| Crystal | Symmetry | Method | V/N [Å³/atom] |
|---|---|---|---|
| Sr2NiCu3Si2 (strontium nickel copper silicide) | P3m1 | r²SCAN | 19.2 |